First-principles data

At the r2SCAN meta-GGA level, Hf on a F-terminated diamond(001) substrate shows an interface energy of -2.17 J/m².
At the r2SCAN meta-GGA level, Ni2Ge on Si(001) shows an interface energy of 0.50 J/m².
According to r2SCAN meta-GGA, Zr5Ge3 on F-terminated diamond(111) has an interface energy of -3.97 J/m².
At the r2SCAN meta-GGA level, GdB2 on a diamond(001) substrate shows an interface energy of 3.04 J/m².
According to r2SCAN meta-GGA, V3Si on an InAlAs2(001) substrate has an interface energy of 1.21 J/m².
According to r2SCAN meta-GGA, Nb3In on a SiGe(110) substrate has an interface energy of 0.36 J/m².
At the r2SCAN meta-GGA level, Ta2Si on a Si(111) substrate, with Zn segregation shows an interface energy of 1.42 J/m².
At the r2SCAN meta-GGA level, LaS on c-BN(001) shows an interface energy of 3.80 J/m².